At the r2SCAN level, Cu3NbSeS3 in R3m shows a distance to the next valence band of 0.00 eV.